DFT results

TiRuRhIn (110) surface (F-43m, cubic), 8.8 Å thick film by DFT-HSE06 (remark: doubtful: it includes the strain energy of another functional's geometry) => surface energy σ 2.17 J/m²
Zr<sub>3</sub>Pt<sub>2</sub>AuAl<sub>3</sub> (10-10) surface (P-62m, hexagonal), 17.7 Å thick film by DFT-r2SCAN => surface energy σ 2.08 J/m²
CaZnGe (P63/mmc), (11-20) surface, 4.2 Å film by vdW-DF3-opt1 (remark: doubtful: it includes the strain energy of another functional's geometry) => surface energy σ 1.08 J/m²
TaRhP (001) surface (Pnma, orthorhombic), 3.6 Å thick film by DFT-PBEsol => surface energy σ 2.45 J/m²
double perovskite Sr<sub>2</sub>YSbO<sub>6</sub> (010) surface, 8.8 Å thick film by rev-vdW-DF2 (remark: doubtful: it includes the strain energy of another functional's geometry) => surface energy σ 1.39 J/m²
Ru<sub>3</sub>CuAl<sub>2</sub> (10-10) surface (P-3m1, trigonal), 14.5 Å thick film by r2SCAN+D3(BJ)-ATM (remark: doubtful: it includes the strain energy of another functional's geometry) => surface energy σ 2.62 J/m²
RuIrO4 (Cmmm), (010) surface, 6.3 Å film by DFT-r2SCAN => surface energy σ 1.52 J/m²
La2AsSb (P4/mmm), (110) surface, 18.9 Å film by PET-OMat-S (machine-learned potential) => surface energy σ 0.46 J/m²
TaSi2C3 (P3m1), (11-20) surface, 8.5 Å film by PET-OMat-S (machine-learned potential) => surface energy σ 1.17 J/m²
half-Heusler HfRhAs (110) surface, 6.4 Å thick film by r2SCAN+SOC => surface energy σ 1.86 J/m²
Zn<sub>2</sub>PAt (110) surface (I-42d, tetragonal), 6.3 Å thick film by PET-MAD-S 1.6 (machine-learned potential) => surface energy σ 0.41 J/m²
LaHS<sub>2</sub> (010) surface (P2<sub>1</sub>/m, monoclinic), 13.2 Å thick film by HSEsol (remark: doubtful: it includes the strain energy of another functional's geometry) => surface energy σ 0.56 J/m²